DFT results

Sc2Fe3Si (space group R-3m)
functional: r2SCAN
principal EFG component V_zz at the Si site: -1.69 ×10²¹ V/m²
EFG asymmetry (Si): 0.00

Y3Co2Ge7 (space group Cmmm)
functional: r2SCAN
ε_2^inter(0.5 eV): 52
ε_2^inter(0.75 eV): 30
ε_2^inter(1 eV): 27
ε_2^inter(1.25 eV): 25
ε_2^inter(1.5 eV): 25
ε_2^inter(2 eV): 23

BaSn3As3 (space group R-3), Mössbauer signal from 119Sn nuclei
functional: r2SCAN+rVV10
isomer shift at Sn nuclei (CaSnO3 or SnO2 standard): 2.57 mm/s
Sn Mössbauer ΔE_Q: 0.53 mm/s
principal EFG component V_zz at the Sn site: -5.68 ×10²¹ V/m²
EFG asymmetry (Sn): 0.92

Ba2Ca2BiAsO (space group I4mm)
functional: r2SCAN+rVV10
density-of-states mass of conduction electrons: 0.29 mₑ
effective density of states for electrons at T = 300 K: 3.9e+18 cm⁻³
energy offset of the second conduction band from the first: 1.01 eV
effective mass of a hole (m*_h): 0.29 mₑ
m_h* (DOS): 0.81 mₑ
effective valence band density of states (300 K): 1.8e+19 cm⁻³

Zr3Al5 (space group Cmcm)
functional: r2SCAN
Zr 4d orbital occupancy per atom: 3.3
occupied Zr 4d band center relative to the Fermi level: -1.87 eV
Al 3p orbital occupancy per atom: 2.2
occupied Al 3p band center relative to the Fermi level: -3.03 eV

AgCu3V4O12 (space group Im-3)
functional: r2SCAN
highest pure quadrupole resonance frequency of oxygen: 0.518 MHz

Na2Ce2Br7 (space group Imm2)
functional: r2SCAN+U
magnetization: 0.11 T

La2Ga3Ge2 (space group C2/m)
functional: r2SCAN
R(450 nm): 53 %
R(550 nm): 53 %
R(633 nm): 52 %
R(650 nm): 52 %